Calculated properties

BaMg4Si3 (P4/mmm) by r2SCAN -> modulus of rigidity (G) 48 GPa, Young's modulus 112 GPa
CASN (No. 9) by r2SCAN -> modulus of rigidity (G) 101 GPa, Young's modulus 256 GPa
Tl₃TmTe₆ (No. 12) by r2SCAN+rVV10 -> modulus of rigidity (G) 18 GPa, Young's modulus 45 GPa
phosphorus(V) oxide (No. 5) by r2SCAN+rVV10 -> modulus of rigidity (G) 28.7 GPa, Young's modulus 70.2 GPa [expt.: P2O5 (amorphous): shear modulus 12.1 GPa, Young's modulus 31.4 GPa]
Mn₂CuBe₆ (No. 164), non-spin-polarized by r2SCAN -> modulus of rigidity (G) 150 GPa, Young's modulus 347 GPa
Ti₂Mn₃Si (No. 194) by r2SCAN -> modulus of rigidity (G) 101 GPa, Young's modulus 233 GPa
Pd₃Te₂ (No. 63) by r2SCAN -> modulus of rigidity (G) 26 GPa, Young's modulus 72 GPa
Lu₂Ni₁₅Zn₂ (No. 166) by r2SCAN -> modulus of rigidity (G) 78 GPa, Young's modulus 203 GPa
CaRhPdP₂ (No. 119) by r2SCAN -> modulus of rigidity (G) 48 GPa, Young's modulus 128 GPa
CaGaN (No. 129) by r2SCAN -> modulus of rigidity (G) 57 GPa, Young's modulus 139 GPa
Sr₃PbO₄ (No. 221) by r2SCAN -> modulus of rigidity (G) 54 GPa, Young's modulus 137 GPa
BaRh₂B₂C (No. 139) by PBE -> modulus of rigidity (G) 47 GPa, Young's modulus 128 GPa
Ti₂AlB₆ (No. 191) by PBE -> modulus of rigidity (G) 211 GPa, Young's modulus 486 GPa
half-Heusler LiBeBi by r2SCAN -> modulus of rigidity (G) 29 GPa, Young's modulus 73 GPa
VZn (No. 129) by r2SCAN -> modulus of rigidity (G) 67 GPa, Young's modulus 171 GPa
Li₅Mg₃MoO₈F (No. 157) by r2SCAN -> modulus of rigidity (G) 73 GPa, Young's modulus 180 GPa